compound & symmetry & system & method & remark & distance between the Ru-Ru neighbours that the load stretches most (at 7.5% tensile strain) [Å] & distance between the Ru-Ru neighbours that the load stretches most (at 10% tensile strain) [Å] & distance between the Ru-Ru neighbours that the load stretches most (at 12.5% tensile strain) [Å] & distance between the Ru-Ru neighbours that the load stretches most (at 15% tensile strain) [Å] & distance between the Ru-Ru neighbours that the load stretches most (at 17.5% tensile strain) [Å] & distance between the Ru-Ru neighbours that the load stretches most (at 20% tensile strain) [Å] \\
\hline
ruthenium & P6$_{3}$/mmc & stretched along [0001], otherwise unconstrained & DFT (r2SCAN) & past the first instability in r2SCAN & 2.760 & 2.801 & 2.843 & 2.885 & 2.927 & 2.969 \\